aqueous cleavage of the Si-Si bond of SiH(OH)-SiH2 in the ring SiH(OH)(SiH2)5 (a cluster model of amorphous silicon) by OH⁻, with 3 extra explicit water molecules and 1 M etchant, via an associative route
functional: ωB97M-V/SMD//B3LYP-D4
remark: this method missed its lab check
Gibbs free energy change from the separated reactants to the product complex at 25 °C: -100.8 kJ mol⁻¹

amorphous phase of In-Ga-Zn-O with 1:2:1 cation stoichiometry, Ga atom (bonded to 5 O at 1.88 to 2.02 Å), defect-free, melt-quenched sample 8
functional: r2SCAN
remark: such values missed their lab check; a learned potential made the glass
NQCC C_Q for Ga-71: -15.0 MHz
asymmetry ηQ of the quadrupole coupling tensor: 0.75

amorphous WO3, reaction W-O + H2 → W-H + H-O of one molecule with one W-O bond, at one 1.83 Å bond picked as typical, with the attacked W bonded to 6 O, and the leaving O to 2 W at an angle of 112° to the bond
functional: PBE0-D3(BJ) on r2SCAN+rVV10 geometries
remark: barely checked against measurements; a learned potential made the glass; its cells are open ones, with large voids; probably about 0.2 eV too low, to judge by coupled cluster on molecules; the search is unsure in glasses with a metal; reducing the cations instead may be far more favourable; the attacked bond doesn't fully break
reaction barrier measured from the free molecule and the empty glass: 1.63 eV
activation barrier ΔE‡ referenced to the molecule's most stable precursor state at the bond: 1.75 eV

anatase titanium dioxide in I4_1/amd, Zn substitutional on Ti (ZnTi), -1 charge state, S = 1/2, near-C2v symmetry
functional: r2SCAN on HSE06 geometries
remark: this charge is never the stable one
N↑ − N↓ summed over all O atoms: 1.06 electrons
N↑ − N↓ summed over all Ti atoms: -0.06 electrons
N↑ − N↓ summed over all Zn atoms: 0.00 electrons

single adatom of Bi at a step of type A (square microfacet) on Hf(0001)
functional: r2SCAN+rVV10
remark: the program warned about an electronic state; the slab's magnetism may be an artefact
relative energy of the lower-edge step site (terrace = 0): -0.633 eV

pre-reaction complex of the gas-phase ligand exchange Al(C2H5)(CH3)2 + Zn(C2H5)2 → Al(C2H5)2(CH3) + Zn(C2H5)(CH3), singlet state
functional: ωB97X-D3(BJ)
aluminum–carbon distance for the bond that the reaction cleaves: 2.00 Å
Mayer bond index of the Al-C bond that the reaction cleaves: 0.97
zinc–carbon distance for the bond that the reaction cleaves: 2.06 Å
Mayer bond index of the Zn-C bond that the reaction cleaves: 0.73
Al–C distance (bond formed in the reaction): 2.29 Å
Al-C Mayer bond order (bond formed by the reaction): 0.32

As2Se3 in the amorphous state, reaction As-Se + HF → As-F + H-Se of one molecule with one As-Se bond, site selected as typical, As–Se distance 2.41 Å, first shell of 3 Se for the attacked As and 2 As for the leaving Se, As–Se–As = 94°
functional: r2SCAN+rVV10
remark: barely checked against measurements; a learned potential made the glass; probably about 0.2 eV too low, to judge by coupled cluster on molecules; the highest of 2 saddles
reaction barrier measured from the free molecule and the empty glass: 0.94 eV
activation barrier ΔE‡ referenced to the molecule's most stable precursor state at the bond: 1.39 eV

a-Si2N2O slab carrying 1.7 NH2, 3.4 OH and 3.4 NH per nm² of surface, etch step (*N)(*O)2SiF + H2O(g) → (*O)2SiF(OH) + *NH (H2O breaking the Si-N back bond), reacting Si with initial Si–F 1.59 Å, Si–O 1.62 and 1.62 Å and Si–N 1.70 Å, 1.70 Å bond cleaved, 1.18 nm² supercell
functional: r2SCAN+rVV10
remark: not checked against measurements; one patch of a glass that a learned potential made; one site of one small amorphous model; the surface is metastable, as it has a lower form
adsorption energy ΔE_ads of the unreacted species (more negative = more strongly bound): -0.84 eV

reconstructed hydroxylated tetragonal SrTiO3(001), SrO-terminated, with OH bridging two Sr and lattice OH, after replacing 6.6 OH per nm² by F, surface unit cell of 1.21 nm²
functional: r2SCAN+rVV10
broken backbonds per supercell: 0

splitting of surface-bound H2O2 into surface-bound OOH and one hydrogen adatom on rhodium (111) precovered with methylcyclopentadienyl at an areal density of 1.9 nm⁻², 1.57 nm² surface supercell
functional: RPBE//rev-vdW-DF2
remark: the clean surface's value is doubtful; the clean surface's cell may differ in width
transition-state energy relative to that on the clean surface, both referenced to the gas phase: -0.04 eV

polar tetragonal (P4mm) BaTiO3(001) slab between the (001) faces of two short-circuited platinum electrodes, 17 cation planes, TiO2-terminated, fcc Pt strained to the film, abrupt single-domain model, Nb in place of all the outermost cations at the top interface, polarized toward the top interface, planes counted from the interface the polarization points away from
functional: r2SCAN+rVV10
remark: not checked against measurements
cation–anion polar displacement along the film normal in cation plane 1: 0.06 Å
cation–anion polar displacement along the film normal in cation plane 2: 0.15 Å
cation–anion polar displacement along the film normal in cation plane 3: 0.15 Å
cation–anion polar displacement along the film normal in cation plane 4: 0.14 Å
cation–anion polar displacement along the film normal in cation plane 5: 0.15 Å
cation–anion polar displacement along the film normal in cation plane 6: 0.14 Å

GaN (gallium nitride), pair made of a Mn substitutional on Ga and interstitial F (Mn_Ga–F_i), charge -1, spin 2, about Cs symmetry, nucleus: Ga with 4 N at 1.89 to 1.96 Å, 3.22 Å from the atom with the most spin, mean of 2 alike
functional: r2SCAN on HSE06 geometries
nuclear quadrupole coupling constant (NQCC) of gallium-69: -13.0 MHz
N↑ − N↓ in the atom's Voronoi cell: 0.009 electrons

hydroxylated monoclinic HfO2(-111), with 2.3 terminal OH and 2.3 bridging OH per nm², band of the C-H stretch of CH bonded to two C and Ru (4 modes per cell) at the reacting site after the step O-H* + Ru(EtCp)(dmpd) → O-Ru(EtCp)* + Hdmpd (dmpd = 2,4-dimethylpentadienyl), 1.3 nm² cell
functional: r2SCAN+rVV10
remark: such values missed their lab check in r2SCAN+rVV10; the product may have lower forms
intensity-weighted average harmonic wavenumber: 3205 cm^-1
Morse-estimated fundamental ν01: 3078 cm^-1
harmonic wavenumber with deuterium substituted for hydrogen: 2375 cm^-1

Au in Fm-3m, free-standing 1.19 nm thick (111) film, 5 atomic layers, with 6.8 F atoms/nm² adsorbed in an ordered layer on the top face
functional: RPBE on rescaled r2SCAN geometries
remark: not checked against measurements
E_ads per F atom (vs. ½ F2, negative = exothermic, ZPE excluded): -1.42 eV

Cl substituting for Si at the coincidence interface of Si-terminated CoSi2(111) with Ta-terminated WC-type TaN(0001), one solute atom per 0.86 nm², matched at 7:12 surface cells, rotated by 10.9°, TaN strained by -2.2% and -2.2%
functional: r2SCAN
remark: this method missed its lab check; an idealized interface, with no sites tried inside the TaN; the conductor would break within itself first
effect of solute on work of separation, per solute atom, Rice-Wang (positive = cohesion-enhancing, negative = embrittling), CoSi2-side fracture surface carrying the solute: -2.40 eV
change in work of separation per unit area, solute on the CoSi2 fracture surface: -0.45 J/m^2

the reaction Al(hfac)* → Al* + hfac* on Al/Cu-terminated θ-CuAl2(101), hfac: hexafluoroacetylacetonate
functional: r2SCAN+rVV10//rev-vdW-DF2
remark: this method puts whole depositions too far uphill; the surface itself rearranges
reaction energy E_rxn, non-interacting separate adsorbates: 0.42 eV